{"compound": "Zn₂CuAg", "space_group": "No. 74", "method": "SevenNet-0 (machine-learned potential)", "enthalpy of formation [eV per atom]": 0.0}
{"compound": "Y₄RuNi₃", "space_group": "No. 123", "system": "Ru_Ni× center (site 1 of 2), 32-atom supercell", "method": "HISS", "density of states within about 0.4 eV of the Fermi energy [states/eV per atom]": 0.435}
{"compound": "Au6In2Sn", "space_group": "C2/m", "system": "(010) surface, 8.0 Å film", "method": "r2SCAN+rVV10", "remark": "doubtful", "density of states within about 0.2 eV of the Fermi energy [states/eV per atom]": 0.306}
{"compound": "Sc₂C", "space_group": "No. 164", "method": "MS-PBEl", "remark": "doubtful: it includes the strain energy of another functional's geometry", "enthalpy of formation [eV per atom]": -0.5}
{"compound": "UNi₄Zn", "space_group": "No. 216", "system": "Ga_Zn center, 1-in-4 replacement", "method": "r2SCAN+SOC", "remark": "doubtful: it includes the strain energy of another functional's geometry", "substitution energy E_sub [eV]": -0.2}
{"compound": "Ru₂Al₃", "space_group": "No. 139", "system": "Pd_Ru center, 1-in-18 replacement", "method": "DFT-r2SCAN", "substitution energy E_sub [eV]": -0.3}
{"compound": "M-type GdTaO4", "space_group": "C2/c", "system": "Bi substituting for Gd, 1 in 4", "method": "DFT-PBEsol", "calculated largest spacing between adjacent energy levels near the Fermi level [eV]": 2.960, "calculated occupied-unoccupied gap [eV]": 2.960}
{"compound": "GdOCl", "space_group": "P4/nmm", "system": "Br substituting for Cl, 1 in 8", "method": "DFT-r2SCAN", "substitution energy E_sub [eV]": 0.6}
{"compound": "TiMoAlN", "space_group": "No. 164", "system": "V_Mo× center, 32-atom cell, chemical potentials of the pure elements", "method": "SG4", "remark": "doubtful: it includes the strain energy of another functional's geometry", "ΔE_f [eV]": 0.7}
{"compound": "Nb5Se4", "space_group": "I4/m", "system": "Pt substituting for Nb (12-fold site), 6.67% Pt", "method": "MS0", "density of states within about 0.4 eV of the Fermi energy [states/eV per atom]": 0.499}
{"compound": "Pb4MgSe4S", "space_group": "I4", "method": "DFT-r2SCAN", "hole effective mass (harmonic mean over directions) [m0]": 0.252, "mixing energy relative to Pb₄MgS₅ and Pb₄MgSe₅ in the I4 structure [meV atom⁻¹]": -2.833}
{"compound": "ScZrZn₂ (110)", "space_group": "No. 225", "system": "d_slab = 4.7 Å", "method": "DFT-PBEsol", "work function Φ [eV]": 3.6}
{"compound": "Mg2Hf2Zr", "space_group": "I4/mmm", "method": "DFT-r2SCAN", "density of states within about 0.4 eV of the Fermi energy [states/eV per atom]": 0.699}
{"compound": "As2Te3", "system": "Cl substituting for Te (3-fold site) in a sheet, 4.76% Cl", "method": "DFT-PBEsol", "calculated largest spacing between adjacent energy levels near the Fermi level [eV]": 0.655, "calculated occupied-unoccupied gap [eV]": 0.000}
{"compound": "AuSe₆Br₂", "space_group": "No. 2", "system": "I_Br center, 1-in-6 replacement", "method": "DFT-r2SCAN", "remark": "doubtful: the average over energy may be far from the value at the Fermi level itself, and can even change the other way", "density of states within about 0.4 eV of the Fermi energy [states/eV per atom]": 0.288}
{"compound": "Mg7TiH16", "space_group": "Fm-3m", "method": "r2SCAN+SOC", "density of states within about 0.4 eV of the Fermi energy [states/eV per atom]": 0.054, "largest local magnetic moment (spin contribution) [μ_B]": 1.176, "maximum absolute local orbital moment [μ_B]": 0.010}
{"compound": "LaPtGe₃ (100)", "space_group": "No. 107", "system": "d_slab = 9.0 Å", "method": "DFT-PBEsol", "remark": "doubtful", "density of states within about 0.2 eV of the Fermi energy [states/eV per atom]": 0.298}
{"compound": "La₈Ru₃Pt₂", "space_group": "No. 2", "system": "Pt_Ru× center (6-fold site), 26-atom cell, chemical potentials of the pure elements", "method": "DFT-HSE06", "remark": "doubtful: it includes the strain energy of another functional's geometry", "ΔE_f [eV]": -1.8}
{"compound": "Ba₂ThCu₂S₅", "space_group": "No. 12", "system": "Mg_Cu center, 1-in-6 replacement", "method": "DFT-r2SCAN", "length of lattice vector a [angstrom]": 13.71, "lattice parameter b [angstrom]": 4.124, "cell parameter along the c axis [angstrom]": 9.510, "average bond length at the dopant site (4 nearest neighbors) [angstrom]": 2.420, "change in cell volume per atom [%]": 0.735}
{"compound": "CdAl₄Sb₄S", "space_group": "No. 160", "system": "Te_Sb center (site 3 of 4), 1-in-16 replacement", "method": "DFT-r2SCAN", "length of lattice vector a [angstrom]": 4.360, "cell parameter along the c axis [angstrom]": 52.45, "average bond length at the dopant site (4 nearest neighbors) [angstrom]": 2.743, "change in cell volume per atom [%]": 0.163}
{"compound": "Zr₄N₄AtI₃", "space_group": "No. 42", "method": "r2SCAN+D3(BJ)", "enthalpy of formation [eV per atom]": -1.8}
{"compound": "ScTiIr", "space_group": "P-62m", "system": "(10-10) surface, 15.0 Å film", "method": "DFT-HSE06", "calculated energy band gap [eV]": 0.0}
{"compound": "Hf2C", "space_group": "P-3m1", "method": "mBEEF", "V/N [Å3/atom]": 16}
{"compound": "Rb₈K₄As₃P", "space_group": "No. 44", "method": "SG4", "density of states within about 0.4 eV of the Fermi energy [states/eV per atom]": 0.803, "mixing energy relative to Rb₂KAs and Rb₂KP in the P63/mmc structure [meV atom⁻¹]": 0.680}